Simulation summary

[HSE12s] Ti-Rh compound TiRh3 (No. 221), Ti-site Lu, 12.5% Lu-doped: density of states within about 0.4 eV of the Fermi level = 0.593 states/eV per atom
[r²SCAN+SOC] La-Zn-Al compound La2Zn5Al3 (No. 21): density of states within about 0.4 eV of the Fermi level = 0.400 states/eV per atom
[LDA] HfZrCr4 (F-43m), neutral Cr-on-Hf antisite, 24-atom cell: density of states within about 0.4 eV of the Fermi level = 0.857 states/eV per atom, spin polarisation near the Fermi level = 7.31 %, net spin moment of the cell = 0.329 μB, largest spin moment on one atom = 1.367 μB
[OFR2] Au-In-Sn compound Au7In6Sn2 (No. 146), Sn-site Sb (10-fold site), site fraction 1/4: density of states within about 0.4 eV of the Fermi level = 0.371 states/eV per atom
[HSE12s] Ba3Ti2MoO9 (barium titanium molybdenum oxide) (No. 164): density of states within about 0.4 eV of the Fermi level = 0.267 states/eV per atom
[r²SCAN-L] MoIrSi (molybdenum iridium silicide) (No. 62), neutral vacant Si site, 24-atom simulation cell: density of states within about 0.4 eV of the Fermi level = 0.672 states/eV per atom
[BLYP] Zr2Ag3 (I4/mmm): density of states within about 0.4 eV of the Fermi level = 0.491 states/eV per atom
[r²SCAN+rVV10] Co2AlSi2 (cobalt aluminum silicide) (No. 164), Al-site Pt, site fraction 1/6: density of states within about 0.4 eV of the Fermi level = 0.423 states/eV per atom
[GGA-PBEsol] W-Ru-Cu-Al compound WRuCu2Al6 (No. 5): density of states within about 0.4 eV of the Fermi level = 0.469 states/eV per atom
[GGA-PBEsol] ε-Fe3Ge, Fe-site Al, site fraction 1/18: density of states within about 0.4 eV of the Fermi level = 0.894 states/eV per atom, spin polarisation near the Fermi level = -27.32 %, net spin moment of the cell = 33.06 μB, largest spin moment on one atom = 2.130 μB
[r²SCAN+SOC] Sr2Au6Ge3 (strontium gold germanide) (No. 157), Au-site In (3-fold site), site fraction 1/18: density of states within about 0.4 eV of the Fermi level = 0.360 states/eV per atom
[TM] Ta-Ni compound TaNi5 (No. 216), neutral antisite Ni on the Ta sublattice, 24-atom simulation cell: density of states within about 0.4 eV of the Fermi level = 1.185 states/eV per atom, spin polarisation near the Fermi level = -14.49 %
[GGA-PBEsol] Ta2WMoN4 (tantalum tungsten molybdenum nitride) (No. 10), Ta-site Bi (site 2 of 2), site fraction 1/8: density of states within about 0.4 eV of the Fermi level = 0.396 states/eV per atom
[HSE] Mg14CuBi (P-6m2): density of states within about 0.4 eV of the Fermi level = 0.367 states/eV per atom
[HSE] Sc-Zr-Pd compound Sc2ZrPd (No. 123), neutral antisite Pd on the Zr sublattice, 32-atom simulation cell: density of states within about 0.4 eV of the Fermi level = 0.784 states/eV per atom
[AM05] ZrTa3C4 (zirconium tantalum carbide) (No. 12), Ta-site W (site 1 of 2), 16.7% W-doped: density of states within about 0.4 eV of the Fermi level = 0.321 states/eV per atom
[OFR2] PdCoO2 delafossite, Co-site Ni, site fraction 1/7: density of states within about 0.4 eV of the Fermi level = 0.315 states/eV per atom, spin polarisation near the Fermi level = 23.23 %, net spin moment of the cell = 1.535 μB, largest spin moment on one atom = 1.017 μB
[BEEF-vdW] Sr-Au-Al compound Sr2AuAl (No. 160), neutral vacant Sr site (site 2 of 2), 52-atom simulation cell: density of states within about 0.4 eV of the Fermi level = 0.839 states/eV per atom
[r²SCAN] Sc-Ta-Ga compound ScTaGa (No. 129), Ga-site Sn, site fraction 1/8: density of states within about 0.4 eV of the Fermi level = 0.567 states/eV per atom
[GGA-PBEsol] Ba2ScPd4Sb3 (barium scandium palladium antimonide) (No. 115): density of states within about 0.4 eV of the Fermi level = 0.561 states/eV per atom
[AM05] ordered Sc3Te0.5Se0.5 (No. 38): density of states within about 0.4 eV of the Fermi level = 1.125 states/eV per atom, energy of mixing from Sc3Se and Sc3Te in the Cmcm structure = 6.850 meV/atom
[SOGGA] Zr2WMoC4 (zirconium tungsten molybdenum carbide) (No. 10), neutral antisite Zr on the W sublattice, 32-atom simulation cell: density of states within about 0.4 eV of the Fermi level = 0.331 states/eV per atom
[r²SCAN+SOC] Ta-Al compound Ta2Al (No. 141), neutral vacant Ta site (next to 4 Al and 8 Ta), 24-atom simulation cell: density of states within about 0.4 eV of the Fermi level = 0.552 states/eV per atom
[r²SCAN+SOC] AuGeAs2 (No. 122): density of states within about 0.4 eV of the Fermi level = 0.404 states/eV per atom